Simulation summary

Task: estimate the DFT (r2SCAN) result for CaZrTeO6 in P312.
Answer: electron mass (in the ab plane) 0.53 m_e and electron mass (along c) 0.83 m_e

Q: What does DFT (r2SCAN) give for KPtSn3 in I4mm?
A: The volume is 27 Å³/atom.

Task: estimate the r2SCAN shifted to the HSE06 gap result for FrSiH3 in Pnma.
Answer: onset of direct absorption at 1 per μm 2.97 eV, calculated onset above band gap 0.08 eV, onset of direct absorption at 10 per μm 3.45 eV, direct absorption at 589 nm 0.00 per μm and efficiency of an ideal solar cell 0.5 μm thick by direct absorption 4.8 %

Q: What does DFT (r2SCAN) give for YGe2NbO8 in I-4m2?
A: The field gradient Vzz (Y) is 11.3 ×10²¹ V/m², the field gradient's asymmetry (Y) is 0.00, the field gradient Vzz (Nb) is -0.78 ×10²¹ V/m², the field gradient's asymmetry (Nb) is 0.00, the quadrupole coupling size (Nb) is 6.04 MHz and the highest NQR line (Nb) is 1.01 MHz.

Task: estimate the DFT (r2SCAN) result for NiHg4 in Im-3m.
Answer: calculated band gap 0.0 eV

Task: estimate the hybrid DFT (HSE06) result for HgThF6 in Fm-3m.
Answer: calculated band gap 5.7 eV

Task: estimate the DFT (r2SCAN) result for Ca3Ag2Al9 in Immm.
Answer: volume 20 Å³/atom

Task: estimate the DFT (r2SCAN) result for Ti4RuBi2 in I4/mcm.
Answer: mean Bader basin volume (Ti) 12.6 Å³, mean Bader basin volume (Ru) 22.6 Å³ and mean Bader basin volume (Bi) 35.6 Å³